compound & case & method & remark & result \\
\hline
2H polytype of WS$_2$ (P63/mmc) with niobium replacing 12.5% of the tungsten (2.3×10²¹ dopant atoms per cm³) & bulk layered compound, periodic impurities in the neutral charge state, lattice vectors from r2SCAN+rVV10 before doping, SOC off & TASK on r2SCAN+rVV10 geometries & not checked against measurements & free-hole count per dopant 1 \\
Cl-covered Si(110) & reaction SiH4(g) + Cl* → SiH3* + HCl(g) (exchange with a surface group; the two bonds swap partners) at a surface Si atom, 1.25 nm² cell & RPBE//r2SCAN+rVV10 & not checked against measurements; includes the strain of a crowded layer & forward reaction barrier from the adsorbed state 4.25 eV; E$_{TS}$ − E(separated reactants) 4.33 eV; ΔE‡_rev (adsorbed products) 3.47 eV; overall energy barrier including desorption (largest rise from any state to a later one) 4.33 eV \\
the gas-phase dissociative electron attachment e⁻ + BH3(SMe2) → BH2(SMe2)⁻ (as loosely held pieces) + H & - & r2SCAN-D4//ωB97X-D3(BJ) & not checked against measurements & E$_{th}$ (thermochemical, 0 K) 2.39 eV \\
N$_2$H$_4$* dissociation to NH$_2$NH* + H* on Cl/Rh(111) with 6.0 Cl atoms/nm² & surface cell area 1.01 nm² & RPBE//rev-vdW-DF2 & - & activation barrier relative to the adsorbed reactant 1.25 eV; reverse barrier referenced to the products adsorbed separately 0.91 eV; TS energy shift, covered minus clean surface, gas-referenced 0.25 eV \\
the gas-phase dissociative electron attachment e⁻ + HfCl2(NH2)2 → HfCl2(NH2)⁻ + NH2 & - & B2GP-PLYP-D3(BJ)//ωB97X-D3(BJ) & not checked against measurements & E$_{th}$ (thermochemical, 0 K) 3.65 eV \\
cyclic surface species [C(C(CH$_2$)(CH$_3$))CHCHC(CH$_3$)CHCH] on Ru(0001) & - & detailed balance with unit sticking on RPBE//rev-vdW-DF2 & the same calculation in rev-vdW-DF2 missed its lab check on binding energies & desorption rate constant at 200 °C, log10(k/s⁻¹) 7.9; desorption rate constant at 300 °C, log10(k/s⁻¹) 10.1; desorption rate constant at 400 °C, log10(k/s⁻¹) 11.6 \\
isolated neutral Mg–Os diatomic system & lowest state found, referenced to the free atoms & scalar-relativistic Hartree-Fock & not checked against measurements; lacks spin-orbit coupling, which matters here & pair potential V(r) at r = 0.9 Å 172.7 eV; pair potential V(r) at r = 1 Å 111.6 eV; pair potential V(r) at r = 1.1 Å 72.34 eV; pair potential V(r) at r = 1.2 Å 47.73 eV; pair potential V(r) at r = 1.3 Å 32.20 eV; pair potential V(r) at r = 1.4 Å 22.36 eV \\
adsorbate-free Ir (111) facet & C atom (bonded to H, 2 C and Co; one of 5 alike) of intact adsorbed CoCp2, 0.98 nm⁻² coverage & RPBE ΔSCF on r2SCAN+rVV10 geometries & its lab check passed, but had no case like this; partly dissociated, with a bond stretched by over 18% & Fermi-referenced C 1s XPS binding energy calibrated to a single measured peak 284.05 eV \\
dissociative electron ionisation of an isolated SrCl$_2$ molecule giving neutral SrCl, Cl⁺ and 2 outgoing electrons & - & r2SCAN-D4//ωB97X-D3(BJ) & not checked against measurements & E$_{th}$ (thermochemical, 0 K) 17.93 eV \\
isolated neutral Mg–Ca diatomic system & lowest-lying state found, rV(r)/(Z_1Z_2) in atomic units & scalar-relativistic r2SCAN & not checked against measurements & Coulomb screening function at an internuclear distance of 0.4 Å 0.130; Coulomb screening function at an internuclear distance of 0.45 Å 0.106; Coulomb screening function at an internuclear distance of 0.5 Å 0.0862; Coulomb screening function at an internuclear distance of 0.6 Å 0.0597; Coulomb screening function at an internuclear distance of 0.7 Å 0.0438; Coulomb screening function at an internuclear distance of 0.8 Å 0.0338 \\
gaseous GaMe(O2CH) & name: (formato)(methyl)gallium & ωB97M-V//ωB97X-D3(BJ) & not checked against measurements & ionisation energy (vertical) 7.88 eV; adiabatic ionisation potential (AIP) 6.66 eV; vertical electron affinity (VEA) 1.00 eV; adiabatic electron affinity 1.67 eV; vertical detachment energy of the anion 2.22 eV \\
F-43m InAs with [Se_As] = 1.1×10²¹ cm⁻³ (6.25% of As sites) & periodic doping, neutral charge state, lattice vectors held at pristine r2SCAN+rVV10 values, SOC off & r²SCAN & the same calculation in HSE06 missed its lab check & Burstein–Moss shift ΔE$_{BM}$ (undoped host, rigid bands, same electron concentration) 1.569 eV; optical effective mass of the undoped host in the rigid-band approximation at the same electron concentration 0.256 m₀; ħω_p (unscreened, undoped host in the RBA, equal electron density) 2.45 eV \\